Simulation summary

Ta2NbSi6 (C222, #21) (+2% (001) biaxial strain) was studied in PBE, where its volume equals 15.2 Å³/atom.
A two-dimensional structure of SnGeS2 was studied in r2SCAN, where its computed band gap equals 1.17 eV.
Fe2Pt2Ni (I4mm, #107) was studied in PBE, where its net moment equals 1.36 μB/atom.
Within PBEsol, Mn2FePtNi12 (Pmmm, #47) (-2% (010) biaxial strain) is found to have a longest distance from Fe to its first shell of neighbours of 2.486 Å and a strain normal to the (010) plane of 2.257 %.